When a Pd substitutional on Rh (Pd_Rh) in rhombohedral Sr3SmRhO6 (R-3c, no. 167) (substitution level 1/4) is calculated with EV93, the total spin magnetic moment of the cell is 21 μB and the max. atomic spin moment m_s is 5.088 μB.